With HSE12s+SOC, we obtain for Ca3CuPd (010) in P2_1/m, no. 11 (4.2 Å film) (remark: doubtful: it includes the strain energy of another functional's geometry) a γ_surf of 0.55 J m-2.
Calculations on Cu5In (10-10) in P-62m, no. 189 (11.9 Å film) with HISS (remark: doubtful: it includes the strain energy of another functional's geometry) yield a γ_surf of 1.49 J m-2.
With r2SCAN, we obtain for MgP2Zn2 (11-20) in P-3m1, no. 164 (9.8 Å film) a γ_surf of 0.89 J m-2.
With HSE06, we obtain for Mn4Nb5W (110) in P4/mmm, no. 123 (8.7 Å film) (remark: doubtful: it includes the strain energy of another functional's geometry) a γ_surf of 1.78 J m-2.
Calculations on GaSc5Te4 (100) in I4/m, no. 87 (9.1 Å film) with r2SCAN yield a γ_surf of 0.87 J m-2.
With PBEsol, we obtain for the (10-10) surface of HfPtGe in P-62m (5.8 Å film) a γ_surf of 2.28 J m-2.
Calculations on CoCu (100) in P4/nmm, no. 129 (3.6 Å film) with MACE-MPA-0 (machine-learned potential) yield a γ_surf of 1.84 J m-2.
With r2SCAN, we obtain for CoFeNi3 (11-20) in R3m, no. 160 (7.4 Å film) a γ_surf of 2.44 J m-2.
With r2SCAN+SOC, we obtain for the (100) surface of LaZrNbN3 in P21/m (11.2 Å film) (remark: doubtful: it includes the strain energy of another functional's geometry) a γ_surf of 2.21 J m-2.
With r2SCAN, we obtain for BaNiO5Y2 (100) in Immm, no. 71 (7.5 Å film) (remark: not the ground state) a γ_surf of 1.30 J m-2.
Calculations on Ag4RuY5 (101) in P4/mmm, no. 123 (10.3 Å film) with MACE-MPA-0 (machine-learned potential) yield a γ_surf of 1.08 J m-2.
Calculations on AgPt (010) in Pmmn, no. 59 (4.7 Å film) with rMS-RPBEl (remark: doubtful: it includes the strain energy of another functional's geometry) yield a γ_surf of 1.16 J m-2.
With LDA, we obtain for Co3Cu3Ta2 (010) in Cm, no. 8 (3.6 Å film) (remark: doubtful: it includes the strain energy of another functional's geometry) a γ_surf of 2.93 J m-2.
With PET-OMAD-S (machine-learned potential), we obtain for Hf2ScZr4 (11-20) in R-3m, no. 166 (6.4 Å film) a γ_surf of 1.73 J m-2.
Calculations on Pb4Se4SnTe (010) in Cm, no. 8 (4.3 Å film) with LDA (remark: doubtful: it includes the strain energy of another functional's geometry) yield a γ_surf of 0.40 J m-2.
Calculations on MoPt4 (100) in I4/m, no. 87 (15.5 Å film) with MEAM (force field) yield a γ_surf of 2.63 J m-2.
Calculations on the (110) surface of Pd4NiAl5 in P4/mmm (4.2 Å film) with r2SCAN yield a γ_surf of 1.44 J m-2.
Calculations on RuTa4W (110) in P4/mmm, no. 123 (4.5 Å film) with r2SCAN+SOC (remark: doubtful: it includes the strain energy of another functional's geometry) yield a γ_surf of 2.94 J m-2.
Calculations on Fe5GaV4 (110) in P4/mmm, no. 123 (8.0 Å film) with PET-OMat-S (machine-learned potential) yield a γ_surf of 2.19 J m-2.
With LDA, we obtain for AgScSn (10-10) in P6_3mc, no. 186 (11.8 Å film) (remark: doubtful: it includes the strain energy of another functional's geometry) a γ_surf of 1.60 J m-2.
With r2SCAN, we obtain for the (101) surface of IrPtSn4 in P4/mmm (7.4 Å film) a γ_surf of 0.69 J m-2.
With PET-MAD-S 1.6 (machine-learned potential), we obtain for AuCu2Sn3 (10-10) in P-3m1, no. 164 (3.6 Å film) a γ_surf of 0.67 J m-2.
Calculations on ordered GaP0.4As0.4Sb0.2 (100) in C2, no. 5 (17.9 Å film) with LDA (remark: doubtful: it includes the strain energy of another functional's geometry) yield a γ_surf of 1.10 J m-2.
With HSE06, we obtain for PS2Sc4Si (100) in I-4m2, no. 119 (5.2 Å film) (remark: doubtful: it includes the strain energy of another functional's geometry) a γ_surf of 0.78 J m-2.
Calculations on ordered Hf1.5Zr0.5CN (010) in C2/m, no. 12 (8.1 Å film) with PBEsol yield a γ_surf of 3.38 J m-2.
With SevenNet-l3i5 (machine-learned potential), we obtain for Hf3Ni2Ta (110) in Fmm2, no. 42 (4.4 Å film) a γ_surf of 1.39 J m-2.
With r2SCAN, we obtain for AcCuO6Te (11-20) in P312, no. 149 (10.4 Å film) a γ_surf of 1.28 J m-2.
With PBEsol, we obtain for CoCu3Ni (110) in I4mm, no. 107 (7.0 Å film) a γ_surf of 2.24 J m-2.
With r2SCAN, we obtain for Nb2W (001) in I4/mmm, no. 139 (14.6 Å film) a γ_surf of 2.60 J m-2.
Calculations on the (110) surface of FePd2Zn in P4/mmm (5.9 Å film) with SevenNet-l3i5 (machine-learned potential) yield a γ_surf of 1.38 J m-2.
With HSE06, we obtain for AgLa8Sn2 (100) in C2/m, no. 12 (9.4 Å film) (remark: doubtful: it includes the strain energy of another functional's geometry) a γ_surf of 0.92 J m-2.
Calculations on BaCaInZn (110) in F-43m, no. 216 (8.3 Å film) with HSE06 (remark: doubtful: it includes the strain energy of another functional's geometry) yield a γ_surf of 0.53 J m-2.